Simulation summary

crystal  system  method  remark  result
amorphous SiO2 with 4.1 OH per nm²  reaction O-H* + MoCl5 → O-MoCl4* + HCl at a full inhibitor layer of bis(dimethylamino)dimethylsilane (bound by SiMe2(NMe2)2 + H* → SiC4H12N* + C2H7N; 2.1 per nm²), 1.45 nm² cell, gas at 10 Pa  transition-state theory on optB88-vdW//r²SCAN+rVV10  not checked against measurements; one patch of a glass that a learned potential made; the slab has a lower form; with estimated vibrations  Arrhenius activation energy of the surface reaction starting from the adsorbed state at 400 °C 1.17 eV; log10 of the rate constant from the adsorbed state in s⁻¹ at 400 °C 4.5; log kb (base 10, backward reaction, s⁻¹) at 400 °C 10.3; log10 of the reaction probability at 400 °C -6.3
amorphous Si3N4, surface groups: 4.3 NH2/nm² + 4.3 NH/nm²  reaction NH2* + Si(OH)(OtBu)3 → C12H27O4Si* + NH3 (Si(OH)(OtBu)3 = tris(tert-butoxy)(hydroxy)silane), 1.16 nm² slab cell, gas phase at 10 Pa  transition-state theory on optB88-vdW//r²SCAN+rVV10  r2SCAN+rVV10 missed its lab check on sticking probabilities; a lower path may exist; crowded by its periodic images; its edge-sharing tetrahedra may be unusually reactive; one patch of a glass that a learned potential made; the slab has a lower form; with estimated vibrations  Arrhenius activation energy of the surface reaction starting from the adsorbed state at 250 °C 1.17 eV; log10 of the rate constant from the adsorbed state in s⁻¹ at 250 °C -0.2; log kb (base 10, backward reaction, s⁻¹) at 250 °C 0.7; log10 of the reaction probability at 250 °C -4.4
bare W(110) surface  reaction Hf(MeCp)2Me(OMe) → C14H19HfO* + H* (by C-H scission; Hf(MeCp)2Me(OMe) = methoxo(methyl)bis(methylcyclopentadienyl)hafnium) at a full inhibitor layer of butanethiol (bound by BuSH → C4H9* + S* + ½ H2; 2.7 per nm²), 1.48 nm² slab cell, gas phase at 10 Pa  transition-state theory on optB88-vdW//r²SCAN+rVV10  not checked against measurements; with estimated vibrations  Arrhenius activation energy of the surface reaction starting from the adsorbed state at 250 °C 1.02 eV; log10 of the rate constant from the adsorbed state in s⁻¹ at 250 °C 0.8; log kb (base 10, backward reaction, s⁻¹) at 250 °C 6.5; log10 of the reaction probability at 250 °C -8.2
hydroxylated monoclinic HfO2(-111) slab with a terminal OH density of 2.3 nm⁻² and a bridging OH density of 2.3 nm⁻²  reaction O-H* + Hf(NMe2)4 → O-Hf(NMe2)3* + HNMe2 (Hf(NMe2)4 = tetrakis(dimethylamido)hafnium), 1.31 nm² slab cell, gas phase at 10 Pa  transition-state theory on ωB97M-V//r²SCAN+rVV10  r2SCAN+rVV10 missed its lab check on sticking probabilities  Arrhenius activation energy of the surface reaction starting from the adsorbed state at 250 °C 0.23 eV; log10 of the rate constant from the adsorbed state in s⁻¹ at 250 °C 10.5; log kb (base 10, backward reaction, s⁻¹) at 250 °C 10.5; log10 of the reaction probability at 250 °C 0.0